When a Cl atom (bonded to Sn, and to Ni of the surface) of intact adsorbed SnCl4 on clean NiSi(010) (Pnma setting, b the shortest axis) (adsorbate coverage of 0.89 per nm²) is calculated with r²SCAN+rVV10 (remark: the thin slab distorts; the surface is metastable, as it has a lower form; partly dissociated, with a bond stretched by over 18%; at best metastable, as a reacted form is lower), the Cl–Sn bond length is 2.47 Å, the chlorine–nickel bond distance to the surface is 2.33 Å and the height above the topmost non-hydrogen atom of the adsorbate-free surface is 2.4 Å.